HSE06 run on HfTiIr2Ni4Ge4 in I4mm (remark: doubtful: the cell and its end members may not have kept one structure) finished: energy of mixing from TiIrNi2Ge2 and HfIrNi2Ge2 in the P4mm structure = 4.155 meV/atom